First-principles data

At the r2SCAN meta-GGA level, NiCu2Al3 (space group R-3m) shows an E_f of -0.39 eV atom⁻¹.
At the r2SCAN meta-GGA level, the cobalt manganese iron sulfide Co2MnFeS4 (space group I-4) shows an E_f of -0.65 eV atom⁻¹.